Simulation summary

formula  symmetry  case  functional  remark  formation enthalpy [eV]
cubic In1 Nb15  Pm-3m  point defect In_{Nb}^{0} (site 3 of 4), 32-atom cell, Nb-rich  SOGGA  doubtful: it includes the strain energy of another functional's geometry  0.05